Simulation summary

Compound; Space group; Case; Functional; Remark; Result; experiment
Au3Ag2; P4/mmm, no. 123; -; PBEsol; -; density of states within about 0.2 eV of the Fermi level 0.270 states/eV per atom; -
zinc oxide (ZnO); P4/mmm, no. 123; biaxially strained by -2.4% in the (001) plane; HSE06; doubtful: the step to a band edge, which was taken from another method's bands, may not hold here; theoretical smallest direct gap 3.929 eV; unstrained ZnO (adamantine, P63mc): band gap = 3.3 eV (300 K)
In4AlAs5; R3m; -; PBE; -; volume 28.3 Å³ per atom; -
Sr2BN2Br; R-3m, no. 166; biaxially strained by -3% in the (0001) plane; PBEsol; -; strain normal to the (0001) plane 2.568 %; -